First-principles data

HSE06 predicts that Ca2Y4HfTiP8 in C2/m, #12 (remark: doubtful: it includes the strain energy of another functional's geometry) has an excess enthalpy over a mechanical mixture of P2/m CaY2HfP4 and P2/m CaY2TiP4 of 2.278 meV/atom.